Q: What does HSEsol give for InTi₂Zn (P4/mmm, tetragonal)?
A: The bulk modulus B_0 is 120 GPa.

Q: What does LDA give for Ba₂Cl₂HgO₂ (C2/m, monoclinic)?
A: The bulk modulus B_0 is 52 GPa.

Q: What does EAM (force field) give for MoTa₄ (C2/m, monoclinic)?
A: The bulk modulus B_0 is 207 GPa.

Task: estimate the PET-OMat-S (machine-learned potential) result for Al₃MoNi₂ (P4/mmm, tetragonal).
Answer: bulk modulus B_0 169 GPa

Task: estimate the MACE-MPA-0 (machine-learned potential) result for SrAg2SiSSe3 (P1).
Answer: bulk modulus B_0 36 GPa

Q: What does MACE-MPA-0 (machine-learned potential) give for Cs₂O₈PbSe₂ (R3̄m, rhombohedral)?
A: The bulk modulus B_0 is 19 GPa.

Task: estimate the PET-MAD-S 1.6 (machine-learned potential) result for Zn4S2SeTe (R3m).
Answer: bulk modulus B_0 62 GPa

Task: estimate the GGA-PBEsol result for C₂MoSiTi₂ (P6̄m2, hexagonal).
Answer: bulk modulus B_0 221 GPa

Q: What does GGA-PBEsol give for Ba2TiSnS6 (Fm-3m)?
A: The bulk modulus B_0 is 71 GPa.

Task: estimate the PET-MAD-S 1.6+D3(BJ) (machine-learned potential) result for BeHgS₂ (I4̄2d, tetragonal).
Answer: bulk modulus B_0 78 GPa

Q: What does SevenNet-0 (machine-learned potential) give for SrCaZnGa (F-43m)?
A: The bulk modulus B_0 is 32 GPa.

Task: estimate the HSE06 result for BGaIrNi₂ (P4/mmm, tetragonal).
Answer: bulk modulus B_0 216 GPa

Task: estimate the HSE06 result for AuGa₃Sc₂ (P3m1, trigonal).
Answer: bulk modulus B_0 96 GPa

Q: What does PET-OMAD-S (machine-learned potential) give for Li₂MgSe₄Sn (I4̄, tetragonal)?
A: The bulk modulus B_0 is 31 GPa.

Task: estimate the GGA-PBEsol result for Sr2PdO4 (Cmmm).
Answer: bulk modulus B_0 96 GPa

Task: estimate the PET-MAD-S 1.6 (machine-learned potential) result for Ag₃BrCl₃Na (P4/mmm, tetragonal).
Answer: bulk modulus B_0 41 GPa